Computed values

RPBE ΔSCF on r2SCAN+rVV10 geometries predicts that a surface Ta atom (bonded to 10 Ta, and to 2 C of the adsorbate; level with the adsorbate-free surface's top heavy atom) beside reacted C2H4 (split into C2H2 (on Ta) and 2 × H (on Ta)) on Ta(110) (clean surface) (adsorbed at a surface density of 0.81 × 10¹⁴ per cm²) (remark: other products may be lower) has a Ta 4f7/2 binding energy (referenced to the Fermi level, calibrated to one measured line) of 22.05 eV and a Ta 4f7/2 binding energy shift relative to the substrate peak of 0.48 eV.
r2SCAN ΔSCF on r2SCAN+rVV10 geometries gives a surface Ta atom (bonded to 5 N, and to Se of the adsorbate; 0.6 Å below the adsorbate-free surface's top heavy atom) beside reacted H2Se (split into HSe (on Ta) and H (on N)) on bare cubic TaN(100), distorted (coverage 0.65 per nm²) (remark: its lab check passed, but had no case like this; the thin slab distorts; the surface is metastable, as it has a lower form; the slab is probably too thin, so it may be 0.4 eV off; its calibration, in a metal, may not carry over; other products may be lower) a Ta 4f7/2 binding energy (referenced to the Fermi level, calibrated to one measured line) of 23.80 eV.